{"formula": "rhombohedral InGaSbBi", "sg": "R3m", "xc": "r2SCAN", "density of states within about 0.4 eV of the Fermi energy [states/eV per atom]": 0.085}
{"formula": "monoclinic Ge3Si5C4", "sg": "Pm", "case": "at 5 GPa", "xc": "PBEsol", "density of states within about 0.4 eV of the Fermi energy [states/eV per atom]": 0.178}
{"formula": "orthorhombic Ti2Pd2GeSi", "sg": "Pmn21", "case": "on the lattice of Ti2Ni2GeSi", "xc": "LDA", "remark": "doubtful: the average over energy may be far from the value at the Fermi level itself, and can even change the other way", "density of states within about 0.4 eV of the Fermi energy [states/eV per atom]": 0.392}
{"formula": "Nb5N6", "sg": "P63/mcm", "case": "+3.6% uniaxial strain along [11-20]", "xc": "PBE", "remark": "doubtful", "density of states within about 0.4 eV of the Fermi energy [states/eV per atom]": 0.289}
{"formula": "tetragonal Pb3ZrNb2O9", "sg": "P4/mmm", "xc": "r2SCAN", "density of states within about 0.4 eV of the Fermi energy [states/eV per atom]": 0.292}
{"formula": "trigonal HfZr2N3", "sg": "P-3m1", "case": "+2% biaxial strain in the (0001) plane, other dimensions held", "xc": "vdW-DF", "density of states within about 0.4 eV of the Fermi energy [states/eV per atom]": 0.342}
{"formula": "monoclinic Pt7PdGeSi7", "sg": "Pm", "case": "+3% biaxial strain in the (001) plane, other dimensions held", "xc": "PBEsol", "density of states within about 0.4 eV of the Fermi energy [states/eV per atom]": 0.266, "strain energy per atom [meV atom⁻¹]": 31.88, "direction-averaged in-plane stress σ_ip (positive for tension) [GPa]": 10.38}
{"formula": "VCuI2F", "sg": "P2/m", "case": "on the lattice of VCuBr2F", "xc": "PBEsol", "remark": "doubtful", "density of states within about 0.4 eV of the Fermi energy [states/eV per atom]": 0.445}